DFT results

a-HfO2 with a surface OH coverage of 6.7 per nm², HfCl4 adsorbed on a full inhibitor layer of 1-hexyne (bound by BuCCH + OH* → C6H9* + H2O; 5.0 per nm²), less one molecule per cell,, 1.19 nm² supercell / transition-state theory on optB88-vdW//r2SCAN+rVV10 (remark: not checked against measurements; it binds more strongly between the inhibitors; one patch of a glass that a learned potential made; rates may be too high at low temperature; with estimated vibrations) / Arrhenius activation energy of molecular desorption (250 °C): 0.67 eV / log10 of the rate constant of molecular desorption in s⁻¹ (150 °C): 8.5 / log10 of the rate constant of molecular desorption in s⁻¹ (250 °C): 10.0 / log10 of the rate constant of molecular desorption in s⁻¹ (350 °C): 11.1
clean W(110), reaction WOCl4 → WOCl3* + Cl* at a full inhibitor layer of butanethiol (bound by BuSH → C4H9S* + ½ H2; 6.1 per nm²), less one molecule per cell,, supercell area 1.48 nm², p_gas = 10 Pa / transition-state theory on optB88-vdW//r2SCAN+rVV10 (remark: not checked against measurements; a lower path may exist; from a constrained structure, not a true saddle; its electronic state is in doubt; the adsorbed precursor is ionized, so this holds only at about one per cell; the inhibitors move aside, over an unknown barrier; the rate leaves out the wait in a deeper state, so may be far too fast; the reference layer relaxed to a lower form; the top may be a constrained point on the way into the layer; with estimated vibrations) / log10 of the rate constant of the reaction from the adsorbed state in s⁻¹ (400 °C): 9.9
bare TiN(100), bis(acetylacetonato)dicarbonylruthenium adsorbed on a full inhibitor layer of bis(dimethylamino)dimethylsilane (bound by SiMe2(NMe2)2 → SiC4H12N* + C2H6N*; 1.1 per nm²), less one molecule per cell,, 1.78 nm² cell / r2SCAN+rVV10 / shortest distance from the molecule's O to the surface's Ti: 1.87 Å / height of the precursor's Ru above the undisturbed layer's top heavy atom: -0.2 Å / net Bader charge of the adsorbed molecule: -2.30 e
a-SiO2 with a surface OH coverage of 4.1 per nm², reaction O-[C10H23Si]* + MoO2Cl2 → O-MoOCl2(O[C10H23Si])* at a full inhibitor layer of (dimethylamino)dimethyl(octyl)silane (bound by SiMe2(nOct)(NMe2) + H* → SiC10H23* + C2H7N; 2.8 per nm²), less one molecule per cell,, supercell area 1.45 nm², p_gas = 10 Pa / transition-state theory on optB88-vdW//r2SCAN+rVV10 (remark: not checked against measurements; one patch of a glass that a learned potential made; the reference layer relaxed to a lower form; the slab has a lower form; with estimated vibrations) / log10 of the rate constant of the reaction from the adsorbed state in s⁻¹ (400 °C): 0.0
bare Cu(111), reaction Hf(NMe2)4 → Hf(NMe2)3* + NMe2* (Hf(NMe2)4 = tetrakis(dimethylamido)hafnium) at a full inhibitor layer of octylphosphonic acid (bound by OctPO3H2 → PC8H18O3* + ½ H2; 5.4 per nm²), 1.48 nm² cell, gas at 10 Pa / transition-state theory on optB88-vdW//r2SCAN+rVV10 (remark: not checked against measurements; a surface atom is drawn up, over an unknown barrier; from a constrained structure, not a true saddle; its electronic state is in doubt; the final products' energy is unknown; the inhibitors move aside, over an unknown barrier; with estimated vibrations) / log10 of the net rate per site in s⁻¹, ignoring competing reactions (150 °C): -49.0 / log10 of the net rate per site in s⁻¹, ignoring competing reactions (250 °C): -40.7 / log10 of the net rate per site in s⁻¹, ignoring competing reactions (350 °C): -35.0
O-Mo(NtBu)2(NMe2)* on amorphous Ta2O5 (4.7 OH nm⁻²) formed from (tBuN)2(NMe2)2Mo and O-H* by HNMe2 elimination, H2 adsorbed, supercell area 1.27 nm², p_gas = 10 Pa / transition-state theory on ωB97M-V//r2SCAN+rVV10 (remark: not checked against measurements; one patch of a glass that a learned potential made; the reference surface relaxed to a lower form; the slab has a lower form) / log10 of the equilibrium fractional coverage by the intact molecule, ignoring reactions (250 °C): -7.7
amorphous MoO3, OH coverage 4.1 nm⁻² (native MoOx model), bis(ethylcyclopentadienyl)ruthenium adsorbed on a full inhibitor layer of butylphosphonic acid (bound by BuPO3H2 + OH* → PC4H10O3* + H2O; 3.4 per nm²), supercell area 1.46 nm², p_gas = 10 Pa / transition-state theory on optB88-vdW//r2SCAN+rVV10 (remark: not checked against measurements; one patch of a glass that a learned potential made; with estimated vibrations) / log10 of the equilibrium fractional coverage by the intact molecule, ignoring reactions (250 °C): -6.0
Si(100)-(2×1), with one Cl on each dimer atom, reaction Cl* + Si3H8 → H* + SiH(SiH3)2Cl, 1.18 nm² cell, gas at 10 Pa / transition-state theory on r2SCAN+rVV10 (remark: this method missed its lab check on sticking probabilities; with estimated vibrations) / Arrhenius activation energy of the reaction from the adsorbed state (250 °C): 1.61 eV / log10 of the prefactor of the reaction from the adsorbed state in s⁻¹ (250 °C): 11.3 / log10 of the rate constant of the reaction from the adsorbed state in s⁻¹ (250 °C): -4.2 / log10 of the reverse rate constant in s⁻¹ (250 °C): -3.1 / log10 of the reaction probability per collision (250 °C): -18.4